Calculated properties

| formula | space group | case | theory | remark | result |
|---|---|---|---|---|---|
| IrHfGe | P6$_{3}$mc, hexagonal | neutral vacancy on the hafnium sublattice, simulation box of 36 atoms | DFT (PBEsol) | - | density of states within about 0.4 eV of the Fermi energy 0.613 states/eV per atom |
| calcium nickel nitride | P4$_{2}$/mmc, tetragonal | palladium dopant on a nickel site, Pd doping level: 12.5% | HSE06 hybrid DFT | - | density of states within about 0.4 eV of the Fermi energy 0.369 states/eV per atom |
| A15 Nb$_{3}$Si | Pm$\bar{3}$n, cubic | ruthenium dopant on a niobium site, 1 out of 24 | HSE06 hybrid DFT | - | density of states within about 0.4 eV of the Fermi energy 0.757 states/eV per atom |
| Au5Cu7 | C2/m | neutral Cu vacancy (site 4 of 4), 36-atom cell | BEEF-vdW | - | density of states within about 0.4 eV of the Fermi energy 0.290 states/eV per atom |
| Zr3RuAl3Ge2 | P31m | In substituting for Ge, 1 in 6 | r2SCAN meta-GGA | - | density of states within about 0.4 eV of the Fermi energy 0.504 states/eV per atom |
| Nb$_{4}$TaSe$_{2}$S$_{2}$ | C2/m, monoclinic | neutral sulfur self-interstitial, simulation box of 27 atoms | DFT-LDA | - | density of states within about 0.4 eV of the Fermi energy 0.514 states/eV per atom |
| CsCl-type PdCa | - | neutral boron in an interstitial position, simulation box of 32 atoms | vdW-DF3-opt2 | - | density of states within about 0.4 eV of the Fermi energy 0.407 states/eV per atom |
| CuAgRuO$_{4}$ | Imma, orthorhombic | iridium dopant on a ruthenium site, 1 out of 4 | DFT-LDA | - | density of states within about 0.4 eV of the Fermi energy 0.674 states/eV per atom; degree of spin polarisation around E$_{F}$ -0.64 %; M$_{tot}$ per cell 1.074 Bohr magnetons; maximum site-projected spin moment 0.550 Bohr magnetons |
| ZrNiP$_{2}$ | P4/nmm, tetragonal | sulfur dopant on a phosphorus site (8-fold site), 1 out of 16 | r2SCAN meta-GGA | - | density of states within about 0.4 eV of the Fermi energy 0.474 states/eV per atom |
| IrSr$_{3}$BaS$_{6}$ | R$\bar{3}$c, rhombohedral | - | DFT (PBEsol) | doubtful: the average over energy may be far from the value at the Fermi level itself, and can even change the other way | density of states within about 0.4 eV of the Fermi energy 0.536 states/eV per atom |
| Sc4Sb2PS | P2/m | neutral S-on-P antisite, 32-atom cell | HSE06 hybrid DFT | - | density of states within about 0.4 eV of the Fermi energy 0.302 states/eV per atom |
| In$_{3}$Ni$_{3}$Mg$_{2}$ | P6$_{3}$/mcm, hexagonal | - | DFT (PBEsol) | - | density of states within about 0.4 eV of the Fermi energy 0.375 states/eV per atom |
| ordered ZrS$_{1.25}$Se$_{0.25}$Te$_{0.5}$ | Pm, monoclinic | arsenic dopant on a sulfur site (site 5 of 5), 1 out of 15 | HSE06+D3(BJ) | - | density of states within about 0.4 eV of the Fermi energy 0.105 states/eV per atom |
| Sn3Ge4Si5 | Cm | neutral Sn vacancy (next to 2 Ge and 2 Si), 24-atom cell | r2SCAN meta-GGA | - | density of states within about 0.4 eV of the Fermi energy 0.174 states/eV per atom |
| MnScLi$_{2}$S$_{4}$ | P2/m, monoclinic | titanium dopant on a scandium site, 1 out of 4 | vdW-DF-cx | - | density of states within about 0.4 eV of the Fermi energy 0.250 states/eV per atom; degree of spin polarisation around E$_{F}$ 72.22 %; M$_{tot}$ per cell 16.93 Bohr magnetons; maximum site-projected spin moment 3.799 Bohr magnetons |
| ZnRh$_{4}$Zr$_{2}$Sc | R$\bar{3}$m, rhombohedral | gold dopant on a zinc site, 1 out of 4 | r2SCAN meta-GGA | - | density of states within about 0.4 eV of the Fermi energy 0.509 states/eV per atom |
| Cu$_{3}$CaSe$_{3}$ | R$\bar{3}$, rhombohedral | scandium dopant on a calcium site, 1 out of 4 | DFT-LDA | - | density of states within about 0.4 eV of the Fermi energy 0.536 states/eV per atom |
| Sn$_{2}$WNb$_{5}$ | P$\bar{4}$m2, tetragonal | - | DFT (PBEsol) | - | density of states within about 0.4 eV of the Fermi energy 0.969 states/eV per atom |
| PdIr$_{2}$Y$_{3}$ | Cmmm, orthorhombic | neutral palladium antisite on the yttrium site (8-fold site), simulation box of 24 atoms | DFT (PBEsol) | - | density of states within about 0.4 eV of the Fermi energy 0.467 states/eV per atom |
| TlSe-type InGaSe2 | I4/mcm | - | r2SCAN meta-GGA | - | density of states within about 0.4 eV of the Fermi energy 0.120 states/eV per atom |
| Ag$_{2}$Au | Fddd, orthorhombic | cadmium dopant on a silver site (next to 8 Ag and 4 Au), 1 out of 16 | r2SCAN meta-GGA | - | density of states within about 0.4 eV of the Fermi energy 0.269 states/eV per atom |
| NbTi$_{2}$Zr$_{2}$N$_{5}$ | R$\bar{3}$m, rhombohedral | - | DFT (PBEsol) | - | density of states within about 0.4 eV of the Fermi energy 0.397 states/eV per atom |
| Ta2Rh5Ni | Pbam | Fe substituting for Ni, 1 in 4 | HSE06 hybrid DFT | doubtful: the cells may be in different spin or electronic states, so their differences needn't come from the stated change | density of states within about 0.4 eV of the Fermi energy 0.302 states/eV per atom |
| In$_{7}$Rh$_{4}$Y$_{3}$ | P$\bar{1}$, triclinic | neutral vacancy on the rhodium sublattice (9-fold site), simulation box of 28 atoms | DFT (PBEsol) | - | density of states within about 0.4 eV of the Fermi energy 0.537 states/eV per atom |